B3LYP-D4/C-PCM gives the third intermediate in the aqueous cleavage of the Si-N bond of SiF2-NH in the ring SiF2NH(SiH2NH)2 (a cluster model of silicon nitride) by HF (3 further explicit waters, etchant at 1 mol/L, associative path; at this point: adduct) a Si-N bond distance (bond to the leaving group) of 1.965 Å, an interatomic distance between Si and O in the new bond of 1.897 Å and a new bond–leaving group bond angle of 173 °. hybrid DFT (HSE06) predicts that Ag substituting for Hf in monoclinic hafnium oxide (μ_tot(q = +2) = 1 μB, μ_tot(q = +1) = 0 μB, q = +1 in a metastable atomic configuration) (remark: the host also self-traps holes; from an extrapolated curve; such barriers missed their lab check, and real ones can be far lower) has a Marcus barrier for hole capture in charge state +1 of 0.16 eV. DFT (r2SCAN) gives Mo solute in tungsten carbide [P-6m2] (chemical potentials bounded by the elemental phases or spontaneous vacancy formation, competing compounds not considered) (remark: this method missed its lab check) an activation energy for W-vacancy-mediated diffusion at equilibrium under W-rich conditions, referenced to the most stable site of 10.43 eV and an equilibrium E_a for W-vacancy-assisted diffusion from the ground-state site, C-rich of 9.97 eV. LC-ωPBE-D3(BJ)/SMD//B3LYP-D4 with no outer waters gives the aqueous conversion of [As(C6H4O2)(OH)] (trigonal pyramidal, singlet, ligand bound by 2 phenolic O) to [As(C6H5O2)(OH)2] (trigonal pyramidal, singlet, ligand bound by 1 phenolic O, protonated at phenolic O) (balanced by liquid water; ligand, in any protonation state: catecholate) (remark: not checked against measurements) a standard-state Gibbs free energy change (25 °C) of 24.6 kJ/mol. B2GP-PLYP-D3(BJ)//ωB97X-D3(BJ) gives dissociative electron attachment to gas-phase WHF5 yielding H⁻ and WF5 (remark: not checked against measurements) a minimum energy thermochemically required for the reaction at 0 K of 1.44 eV. r2SCAN+rVV10 gives the reaction H2 → H* + H* (dissociative adsorption) on bare Cu(111) surface (0.88 nm² surface cell) a d(H–H) at the TS (bond cleaved) of 0.91 Å and a ν_i(TS), lower bound of 384 1/cm. RPA+rSE@PBEsol//r2SCAN+rVV10 gives EtOH adsorbed on amorphous Al2O3 with 7.2 OH per nm² (coverage 0.90 per nm², intact) (remark: not checked against measurements; one small patch, and a learned potential made the glass; the surface is metastable, as it has a lower form) an adsorption energy E_ads (negative = exothermic) of -1.13 eV. ωB97M-V//ωB97X-D3(BJ) gives SiH2(OH)2⁺ → SiH(OH)2⁺ + H (gas phase) (remark: not checked against measurements) an E_diss at 0 K of 0.20 eV. hybrid DFT (HSE06) predicts that an O2_i molecule in a-In-Ga-Zn-O at an In:Ga:Zn atomic ratio of 4:1:1 (averaged over sites bordering voids) (remark: a learned potential made the glass; not checked against measurements, and a related check on crystals missed) has an E_c − ε(0/−2) of 0.45 eV, an E_c − ε(0/−1) of 0.56 eV and an E_c − ε(−1/−2) of 0.35 eV. PBE0-D3(BJ)/SMD//B3LYP-D4 with 12 explicit outer waters gives the aqueous equilibrium [CdCl2(H2O)4] ⇌ [CdCl2(OH)(H2O)2]⁻ + H2O + H⁺ (remark: the same calculation in ωB97M-V/SMD missed its lab check; the method's mean absolute error on like measurements is 2.2 log units) a negative base-10 logarithm of the acid dissociation constant at 25 °C of 6.2. ωB97M-V//ωB97X-D3(BJ) predicts that gaseous mmp (name: 1-methoxy-2-methyl-2-propoxyl radical) has an adiabatic electron affinity EA_ad of 1.93 eV. r2SCAN+rVV10 predicts that an N atom (in C6H18HfN3; bonded to 2 C and Hf; one of 2 alike) of reacted Hf(NMe2)4 (split into C6H18HfN3 (on Mo and O) and C2H6N (on Mo)) on O-covered Mo(110) (0.50 ML, threefold sites, 2×1) (coverage 0.89 × 10¹⁴ cm⁻²) (remark: other products may be lower) has a N–C bond length of 1.45 Å, a N–Hf bond length of 2.04 Å and a perpendicular height above the outermost heavy atom of the adsorbate-free substrate of 3.1 Å. DFT (r2SCAN) predicts that wurtzite AlN with Ca on 8.33% of the cation sites and Hf on 8.33% of the cation sites ((0001) film at -3% biaxial strain, one quasi-random Al40Ca4Hf4N48 cell) (remark: the same calculation in r2SCAN+rVV10 missed its lab check) has a k_t² of 3.0 %. transition-state theory on ωB97M-V//r2SCAN+rVV10 gives the reaction Ru(tmm)(CO)3 → Ru(tmm)(CO)2* + CO (Ru(tmm)(CO)3 = tricarbonyl(trimethylenemethane)ruthenium) at a full inhibitor layer of ethanol (bound by EtOH + OH* → C2H5O* + H2O; 4.1 per nm²), less one molecule per cell, on a-TiO2 with an OH site density of 4.1 sites/nm² (lateral cell area 1.46 nm², under 10 Pa of gas) (remark: not checked against measurements; an unconfirmed saddle; one patch of a glass that a learned potential made; with estimated vibrations) a log10 of the first-order rate constant for reaction of the adsorbed species, in s⁻¹, at 250 °C of -1.6. r2SCAN+rVV10 gives Mn_5 on graphene (lowest-energy structure lying parallel to the surface) (remark: the flat form may be barely stable, or a saddle) a d_min(Mn-Mn) in the cluster of 2.62 Å, a nearest-neighbor distance to a surface C atom of 2.38 Å, a sum of the Bader charges of the cluster atoms of 1.85 e, a m_s of the cluster (Hirshfeld, net) of 3.0 μ_B and a binding energy of the cluster to the surface, relative to the free cluster in the same frozen geometry (positive if bound) of 1.97 eV. transition-state theory on HSE06-D3(BJ)//r2SCAN+rVV10 gives the reaction [C6H6N]* + Ru(tmm)(CO)3 → [C6H6N]Ru(tmm)(CO)2* + CO (Ru(tmm)(CO)3 = tricarbonyl(trimethylenemethane)ruthenium) at a full inhibitor layer of aniline (bound by aniline → C6H6N* + H*; 1.4 per nm²), less one molecule per cell, on dried amorphous SiO2 with 1.4 × 10¹⁴ free OH/cm² and strained, exposed surface Si (lateral cell area 1.45 nm², under 10 Pa of gas) (remark: not checked against measurements; an unconfirmed saddle; one patch of a glass that a learned potential made; the separated products may be too high; the slab has a lower form; with estimated vibrations) a log₁₀ of the net reaction rate per surface site (s⁻¹) at 150 °C, side reactions ignored of -18.2, a log₁₀ of the net reaction rate per surface site (s⁻¹) at 250 °C, side reactions ignored of -14.9 and a log₁₀ of the net reaction rate per surface site (s⁻¹) at 350 °C, side reactions ignored of -12.7. DFT (r2SCAN) predicts that O diffusion along the Σ5 (001) twist grain boundary in fcc Rh (remark: this method missed its lab check) has a relative energy of substitutional O, referenced to the most stable O state there of 0.30 eV and a relative energy of interstitial O, referenced to the most stable O state there of 0.00 eV. PBE0-D3(BJ) on r2SCAN+rVV10 geometries gives the reaction In-O + H2O → In-OH + H-O of one molecule with one In-O bond in InGaZnO4 (amorphous) (one site picked for a low TS, d(In–O) = 2.12 Å, CN(attacked In) = 6 O, CN(leaving O) = 1 Zn + 2 In, angles to the bond at O = 116°, 138°) (remark: not checked against measurements; a learned potential made the glass; other bonds change too; the search is unsure in glasses with a metal) an E(pre-reaction complex) − E(empty glass) − E(free molecule) of -0.21 eV. DFT (r2SCAN) gives the bcc Mo(110) / 7 atomic planes of Ta-terminated WC-type TaN(0001) / bcc Mo(110) junction (listed from the bottom up, matched at 15:14:15 surface cells, strained by up to 0.9%, close-packed rows parallel) (remark: an idealized interface) a lower molybdenum net Bader charge per unit area of -2.0 e/nm², a Bader charge per area on the TaN (positive = electron deficit) of 3.9 e/nm² and a Bader charge per area on the upper Mo (positive = electron loss) of -2.0 e/nm². hybrid DFT (HSE06) gives a C DB (C3≡C•, central C on a top-layer Si site) near the SiO2/4H-SiC interface (polar faces, model 4) (0.9 Å into the 4H-SiC from interface 1, the Si face, (0001), of 4H-SiC against SiO2, total charge +1, reaction: C-H + H on an anion → bare C + H2) (remark: one path at one site in one model; the reactants have a lower arrangement; this method missed its lab check) a forward energy barrier of 2.03 eV and a reaction energy, ΔE of 1.07 eV. RPBE//rev-vdW-DF2 predicts that the reaction cyclo[CH(SiCl2)CHCHCHCH]* → (Cp)* + SiCl2* on Ni/Si-terminated NiSi(010) (axes b < a < c) has a forward activation barrier from the adsorbed reactant of 0.95 eV. RPBE on rescaled rev-vdW-DF2 geometries predicts that Ge in place of one N atom 0.8 Å below the N-terminated ε-TaN(10-11) surface (Ge does not stay on-site when relaxed) (remark: the same calculation in rev-vdW-DF2 missed its lab check on pure metals) has a substitution energy (Ge taken from solid Ge, N returned to gaseous NH3 minus 3/2 H2) of 1.05 eV and an impurity segregation energy, E(this site) − E(same site type 4.8 Å deep) of -4.71 eV. r2SCAN+rVV10 gives the band of the O-H stretch of weakly hydrogen-bonded OH bonded to three In (the lower in wavenumber of 2 such; one mode per cell) at the reacting site after the step O-H* + HfCl4 → O-HfCl3* + HCl on hydroxylated bixbyite In2O3(111), with 3.4 bridging OH per nm² (1.8 nm² cell) (remark: such values missed their lab check in r2SCAN+rVV10; the product may have lower forms) a wave number (harmonic) of 3561 1/cm and a harmonic frequency with H replaced by D of 2594 1/cm. harmonic transition-state theory on rev-vdW-DF2 predicts that bond scission in Ni(CO)4* to give Ni(CO)3* and CO* on the NiAl(110) slab terminated by Al and Ni and precovered with nickel at 22.4 atoms/nm² (surface cell area 0.94 nm²) (remark: this method missed its lab check on clean surfaces' barriers; the surface itself rearranges; an adsorbed state may be short-lived; it may split as it lands; may be too fast, as any rise to the separated fragments isn't counted) has a lg(k_fwd/s⁻¹) at 200 °C of 9.0, a lg(k_fwd/s⁻¹) at 300 °C of 9.7 and a lg(k_fwd/s⁻¹) at 400 °C of 10.1.